Computed values

Si(110)–SiO2 interface model 2, Si atom (bonded to 1 H at 1.45 Å and 3 O at 1.62 to 1.64 Å; 3.5 Å into the amorphous SiO2 from the interface) in a stack
functional: HSE06
remark: one small model of the interface
ground-state IAO charge of Si: 1.56 e